DFT (PBEsol) gives hexagonal GaN₂SiTa₄ (P6̄m2) a compression modulus of 242 GPa.

PET-OMAD-S (machine-learned potential) gives orthorhombic AlAs₂Ga₃Sb₂ (Cmm2) a compression modulus of 55 GPa.

DFT (r2SCAN) gives B2 CoGa (Pm3̄m) (at 6 GPa) a compression modulus of 229 GPa.

DFT (PBEsol) gives hexagonal Co₅Ti (P6̄2m) a compression modulus of 224 GPa.

DFT (PBEsol) gives tetragonal CuPt₅Zn₂ (I4/mmm) a compression modulus of 231 GPa.

DFT (PBEsol) gives rhombohedral Ge₂HfNb (R3̄m) a compression modulus of 140 GPa.

PET-OMAD-S (machine-learned potential) predicts that Pt3Pd5 (R-3m) has a compression modulus of 232 GPa.

AM05 predicts that tetragonal Bi₃KMg₄ (P4/mmm) has a compression modulus of 23 GPa.

DFT (r2SCAN) predicts that CsRb2TeF (P4/mmm) has a compression modulus of 20 GPa.

MACE-MPA-0 (machine-learned potential) gives MgCuCd2Se4 (I-42m) a compression modulus of 41 GPa.

DFT (PBEsol) gives orthorhombic As₂B₅N₃ (Imm2) a compression modulus of 217 GPa.

DFT (LDA) predicts that tetragonal SeTe₂Zn₃ (I4̄m2) has a compression modulus of 65 GPa.

DFT (PBEsol) predicts that Sr2ZnSbBi (Cmc21) has a compression modulus of 33 GPa.

EAM (force field) predicts that hexagonal AlAuTi (P6̄m2) (remark: doubtful: it relaxed to a cell whose proportions differ from the given one's by over 8%) has a compression modulus of 101 GPa.

SevenNet-0 (machine-learned potential) gives tetragonal CoNi₂Ru (I4/mmm) a compression modulus of 224 GPa.

SevenNet-0 (machine-learned potential) predicts that triclinic HgNa₂S₃SeSn (P1) has a compression modulus of 26 GPa.

PET-OMAD-S (machine-learned potential) predicts that trigonal AgCs₂H₆Rh (P3̄m1) has a compression modulus of 22 GPa.

PET-OMat-S (machine-learned potential) gives orthorhombic Ag₂SnTe₃ (Imm2) a compression modulus of 36 GPa.

PET-OMAD-S (machine-learned potential) gives V4GeSiN2 (P-6m2) a compression modulus of 190 GPa.

PET-OMAD-S (machine-learned potential) gives rhombohedral AgSbTe₂ (silver antimony telluride) (R3̄m) a compression modulus of 54 GPa. Experimentally, AgSbTe2 (Fm-3m) has a bulk modulus of 45 GPa.

PET-OMat-S (machine-learned potential) gives rhombohedral Hg₂SSe₄Zn₃ (R3m) a compression modulus of 50 GPa.

DFT (PBEsol) gives tetragonal Al₈Ga (I4/mmm) a compression modulus of 78 GPa.

MACE-MPA-0 (machine-learned potential) predicts that hexagonal PPdSr (P6̄m2) has a compression modulus of 76 GPa.

EAM (force field) predicts that NiAg5 (Cmmm) has a compression modulus of 114 GPa.